First-principles data

Task: estimate the r²SCAN shifted to the HSE06 gap result for Cd6SnO8 in Fm-3m, No. 225.
Answer: long-wavelength refractive index 2.11, ε_inf 4.46, real part of the complex refractive index at 589 nm 2.22, direct optical absorption onset E_onset at 1 μm⁻¹ 2.88 eV, calculated blueshift of the absorption onset from the bandgap 1.44 eV and direct optical absorption onset E_onset at 10 μm⁻¹ 3.34 eV

Q: What does r²SCAN+rVV10 shifted to the HSE06 gap give for Rb3Mg2SnBr9 in P-3m1, No. 164?
A: The long-wavelength refractive index is 1.90, the ε_inf is 3.60, the real part of the complex refractive index at 589 nm is 1.97, the birefringence Δn at long wavelengths is 0.008, the optical anisotropy Δn (589 nm) is 0.005 and the Abbe value is 16.